Simulation summary

[DFT-PBEsol] chalcopyrite BeGeN2: lowest optical phonon at the zone centre (negative if imaginary) = 256.0 cm⁻¹